diamond cubic Si [Fd-3m], interstitial Cu, net spin 0 μB at charge +1 and 1 μB at charge 0; HISS (remark: depends on the cell's size; such values missed their lab check); vertical emission energy for recombination of a conduction band electron with the defect in charge state +1: 0.09 eV; optical ionization energy (vertical) for electron detrapping from charge 0: 0.11 eV; photon energy of vertical emission on hole capture at charge 0, if radiative: 1.31 eV; vertical optical transition energy for hole ionization at q = +1: 1.33 eV
beta-Si3N4 [P63/m], vanadium (V, which isn't a vacancy) on Si's site, net spin 1 μB at charge 0 and 2 μB at charge -1; DD-r²SCAN (remark: such values missed their lab check); vertical emission energy for recombination of a conduction band electron with the defect in charge state 0: 3.14 eV; optical ionization energy (vertical) for electron detrapping from charge -1: 4.82 eV; photon energy of vertical emission on hole capture at charge -1, if radiative: 2.13 eV; vertical optical transition energy for hole ionization at q = 0: 3.81 eV
monoclinic hafnium oxide [P2_1/c], As-for-O substitution (As_O), on O bonded to 3 Hf at 2.08 Å on average, magnetization 0 μB per cell at charge +5 and 1 μB per cell at charge +4, not the lowest-energy form at charge +4; HISS (remark: it has rearranged away from the named sites; one charge is never the lowest (negative U); such values missed their lab check); vertical emission energy for recombination of a conduction band electron with the defect in charge state +5: 1.98 eV; optical ionization energy (vertical) for electron detrapping from charge +4: 5.72 eV
4H-silicon carbide [P6_3mc], defect pair of a C vacancy defect and a B-for-Si substitution (Vac_C–B_Si), hk configuration, C(h) and Si(k) sites, total magnetic moment 1 μ_B for q = 0 and 0 μ_B for q = -1; DD-r²SCAN (remark: such values missed their lab check); vertical emission energy for recombination of a conduction band electron with the defect in charge state 0: 0.21 eV; optical ionization energy (vertical) for electron detrapping from charge -1: 1.16 eV; photon energy of vertical emission on hole capture at charge -1, if radiative: 2.34 eV; vertical optical transition energy for hole ionization at q = 0: 3.29 eV
bixbyite indium oxide, native O interstitial (O_i), net magnetization 1 μB (q = +1), 0 μB (q = 0); DD-r²SCAN (remark: the host also self-traps holes; such values missed their lab check); photon energy of vertical emission on hole capture at charge 0, if radiative: 0.21 eV; vertical optical transition energy for hole ionization at q = +1: 3.04 eV
monoclinic zirconia, Te-for-O substitution (Te_O), on O bonded to 3 Zr at 2.09 Å on average, magnetization 0 μB per cell at charge +2 and 1 μB per cell at charge +1, not the lowest-energy form at charge +1; r2SCAN meta-GGA (remark: it has rearranged away from the named sites; one charge is never the lowest (negative U); such energies were too low in their lab check); vertical emission energy for recombination of a conduction band electron with the defect in charge state +2: 0.17 eV; optical ionization energy (vertical) for electron detrapping from charge +1: 2.99 eV
HZO [Pc], Ga-for-Hf substitution (Ga_Hf), net magnetization 0 μB (q = -1), 1 μB (q = -2); DD-r²SCAN (remark: one charge is never the lowest (negative U); the host also self-traps holes; such values missed their lab check); photon energy of vertical emission on hole capture at charge -2, if radiative: 4.39 eV
gallium nitride, Mn-for-Ga substitution (Mn_Ga), net magnetization 3 μB (q = +1), 4 μB (q = 0); HSE06 hybrid DFT (remark: such energies were too low in their lab check); vertical emission energy for recombination of a conduction band electron with the defect in charge state +1: 1.63 eV; optical ionization energy (vertical) for electron detrapping from charge 0: 2.93 eV; photon energy of vertical emission on hole capture at charge 0, if radiative: 0.28 eV; vertical optical transition energy for hole ionization at q = +1: 1.58 eV
zircon-type hafnium silicate, O vacancy defect (Vac_O), net magnetization 1 μB (q = +1), 0 μB (q = 0); HISS (remark: one charge is never the lowest (negative U); such values missed their lab check); vertical emission energy for recombination of a conduction band electron with the defect in charge state +1: 2.86 eV; optical ionization energy (vertical) for electron detrapping from charge 0: 5.97 eV; photon energy of vertical emission on hole capture at charge 0, if radiative: 2.24 eV; vertical optical transition energy for hole ionization at q = +1: 5.35 eV
beta-gallium oxide [C2/m], N at an interstitial site (N_i), total magnetic moment 1 μB for q = 0 and 0 μB for q = -1, metastable configuration at q = 0; DD-r²SCAN (remark: such values missed their lab check); vertical emission energy for recombination of a conduction band electron with the defect in charge state 0: 0.42 eV; optical ionization energy (vertical) for electron detrapping from charge -1: 3.75 eV
alpha-alumina, P-for-O substitution (P_O), net magnetization 0 μB (q = +1), 1 μB (q = 0); HSE06 hybrid DFT (remark: a lower electronic state was found; such energies were too low in their lab check); vertical emission energy for recombination of a conduction band electron with the defect in charge state +1: 1.27 eV; optical ionization energy (vertical) for electron detrapping from charge 0: 6.37 eV; photon energy of vertical emission on hole capture at charge 0, if radiative: 1.75 eV; vertical optical transition energy for hole ionization at q = +1: 6.85 eV
A-lanthanum oxide, Mn-for-La substitution (Mn_La), net magnetization 4 μB (q = 0), 5 μB (q = -1); r2SCAN meta-GGA (remark: the host also self-traps holes; such energies were too low in their lab check); photon energy of vertical emission on hole capture at charge -1, if radiative: 0.33 eV
α-quartz silica, defect pair of an O vacancy defect and a B-for-Si substitution (Vac_O–B_Si), total magnetic moment 0 μB for q = +1 and 1 μB for q = 0, metastable configuration at q = +1; HSE06 hybrid DFT (remark: such energies were too low in their lab check); vertical emission energy for recombination of a conduction band electron with the defect in charge state +1: 1.31 eV; optical ionization energy (vertical) for electron detrapping from charge 0: 6.38 eV; photon energy of vertical emission on hole capture at charge 0, if radiative: 1.44 eV; vertical optical transition energy for hole ionization at q = +1: 6.51 eV
IGZO [P2/m], Fe-for-Ga substitution (Fe_Ga), ordered cations, spin moment of 4 μB in the +1 charge state and 5 μB in the 0 charge state; r2SCAN meta-GGA (remark: such energies were too low in their lab check); vertical emission energy for recombination of a conduction band electron with the defect in charge state +1: 0.39 eV; vertical optical transition energy for hole ionization at q = +1: 1.40 eV
wurtzite AlN [P63mc], Zn on Al's site, net spin 1 μB at charge 0 and 0 μB at charge -1; r2SCAN meta-GGA (remark: such energies were too low in their lab check); vertical emission energy for recombination of a conduction band electron with the defect in charge state 0: 3.84 eV; optical ionization energy (vertical) for electron detrapping from charge -1: 4.77 eV; photon energy of vertical emission on hole capture at charge -1, if radiative: 0.14 eV; vertical optical transition energy for hole ionization at q = 0: 1.07 eV
zincblende SiGe [F-43m], native Ge interstitial (Ge_i), chemically ordered alloy, total spin moment of 1 μ_B in the +1 charge state and 0 μ_B in the 0 charge state, with the +1 state in a metastable geometry; HSE06 hybrid DFT (remark: one charge is never the lowest (negative U); the same atoms are lower as another defect; such energies were too low in their lab check); vertical emission energy for recombination of a conduction band electron with the defect in charge state +1: 0.54 eV; vertical optical transition energy for hole ionization at q = +1: 0.55 eV
germanium, substitutional Pt (Pt_Ge), net magnetization 0 μB (q = 0), 1 μB (q = -1); DD-r²SCAN (remark: the spin is unsure; such values missed their lab check); vertical emission energy for recombination of a conduction band electron with the defect in charge state 0: 0.17 eV; optical ionization energy (vertical) for electron detrapping from charge -1: 0.40 eV; photon energy of vertical emission on hole capture at charge -1, if radiative: 0.31 eV; vertical optical transition energy for hole ionization at q = 0: 0.53 eV